Computed values

Calculations on the reaction MoF6* → MoF5* + F* on Mo(110) precovered with 7.1 F per nm² (1.12 nm² cell) with harmonic transition-state theory on RPBE//rev-vdW-DF2 (remark: the layer rearranges into a higher form than its reference, and a lower one may exist; an adsorbed state may be short-lived; no saddle, as the path falls straight to the products; further bonds break past the saddle) yield a log10 of the forward rate constant in s⁻¹ (200 °C) of 3.0, a log10 of the forward rate constant in s⁻¹ (300 °C) of 4.3 and a log10 of the forward rate constant in s⁻¹ (400 °C) of 5.2. Calculations on CH2CNH* → CHCNH* + H* on Rh(111) with harmonic transition-state theory on RPBE//rev-vdW-DF2 yield a log10 of the forward rate constant in s⁻¹ (200 °C) of 6.8, a log10 of the forward rate constant in s⁻¹ (300 °C) of 8.0, a log10 of the forward rate constant in s⁻¹ (400 °C) of 8.8, a log10 of the backward rate constant in s⁻¹ (300 °C, per site at unit coverages) of 7.9 and a log10 of the reaction probability per collision from the gas (300 °C) of -0.3. Calculations on the reaction Ru(Me-amd)2* + O* → Ru(CH3NC(CH2)NCH3)(Me-amd)* + OH* on Ru(10-11) (Me-amd: N,N'-dimethylacetamidinate) with harmonic transition-state theory on RPBE//rev-vdW-DF2 (remark: a lower path, on which other bonds change too, may exist) yield a log10 of the forward rate constant in s⁻¹ (200 °C, per site at unit coverages) of -0.7, a log10 of the forward rate constant in s⁻¹ (300 °C, per site at unit coverages) of 1.8, a log10 of the forward rate constant in s⁻¹ (400 °C, per site at unit coverages) of 3.5 and a log10 of the backward rate constant in s⁻¹ (300 °C, per site at unit coverages) of 3.7. With harmonic transition-state theory on RPBE//rev-vdW-DF2, we obtain for CHNCH* → CHNC* + H* on Ir(111) a log10 of the forward rate constant in s⁻¹ (200 °C) of 7.2, a log10 of the forward rate constant in s⁻¹ (300 °C) of 8.3, a log10 of the forward rate constant in s⁻¹ (400 °C) of 9.0 and a log10 of the backward rate constant in s⁻¹ (300 °C, per site at unit coverages) of 7.6. With harmonic transition-state theory on r²SCAN+rVV10//rev-vdW-DF2, we obtain for the reaction IrCp(CO)2* + H* → Ir(CO)2* + CpH* on Al/Ir-terminated IrAl(110) (remark: the same calculation in rev-vdW-DF2 missed its lab check on barriers; a much lower path may exist; DFT didn't follow the whole path) a log10 of the forward rate constant in s⁻¹ (200 °C, per site at unit coverages) of -7.7, a log10 of the forward rate constant in s⁻¹ (300 °C, per site at unit coverages) of -4.0, a log10 of the forward rate constant in s⁻¹ (400 °C, per site at unit coverages) of -1.5 and a log10 of the backward rate constant in s⁻¹ (300 °C, per site at unit coverages) of -5.5.